Calculated properties

W3C2 (Cmcm, no. 63) by r2SCAN (remark: without LO-TO splitting) → highest phonon wavenumber at q = 0 (without LO–TO splitting) 735 cm-1
C12H12S4 (P21/c, no. 14), at 6 GPa by HSE06+D3(BJ) → calculated minimum direct energy gap 1.752 eV, hole conductivity effective mass (directional harmonic mean) 0.562 m_e
Ga2AlPAs2 (Imm2, no. 44), (010) in-plane biaxial strain of -3% by GFN1-xTB (tight binding) → cell volume per atom 21.9 Å3/atom
UCu2P2 (P-3m1, no. 164), (10-10) in-plane biaxial strain of +1.5% by TM → magnetization M 0.40 Bohr magnetons per atom
Ba2MnB2O6 (R-3m, no. 166) by r²SCAN+rVV10 (remark: not the ground state) → max. atomic spin moment m_s 4.547 μ_B
PdNi2B (Cmcm, no. 63), +1% (001) biaxial strain, out-of-plane dimension fixed by PBEsol → R(589 nm) 63.58 %, n(589 nm) 2.124, optical extinction coefficient at a wavelength of 589 nm 3.683, n(193 nm) 1.507, optical extinction coefficient at a wavelength of 193 nm 1.781
Y4Al5Zn (Amm2, no. 38), uniaxial ε_[100] = +1%, ε_⊥ = 0 by r2SCAN → calculated electronic band gap 0.00 eV
Ba2Ca4TiO8 (I4/mmm, no. 139) by r2SCAN → ΔE_f -3.04 eV per atom
Au2N2C2SO (Pm, no. 6) by TASK → effective mass of electrons 0.92 m_e
La3Te4 (I-43d), +1% uniaxial strain along [110] by HSE06 → calculated electronic band gap 0.00 eV
SnPt2SSe5 (P3m1) by HSE06+D3(BJ) → calculated electronic band gap 0.00 eV
CsKZn2Sb2 (P-3m1) by PBEsol → effective mass of electrons 0.05 m_e
SiO2 (P21, no. 4) by HSE06 → calculated electronic band gap 7.43 eV [observed: SiO2 (amorphous, fused silica): band gap 8.9 eV]
Ir3GaB (R-3m) by PBEsol → ΔE_f -0.21 eV per atom
CrIn12 (Im-3) by HSE06 (remark: not the ground state) → magnetization M 0.33 Bohr magnetons per atom
WV2S2Se4 (P3m1, no. 156), shear strain of +4.5% between the [11-20] and [1-100] directions by r²SCAN+D3(BJ) → mean NN distance 2.439 Å, d_min(W–first shell) 2.407 Å, d_max from W to its first coordination shell 2.448 Å